## Ge5Si2C [P3m1, no. 156], +3% strain along [11-20], no Poisson relaxation
GGA-PBEsol results
mean distance to the nearest neighbour: 2.269 Å
shortest distance from C to its first shell of neighbours: 2.020 Å
longest distance from C to its first shell of neighbours: 2.309 Å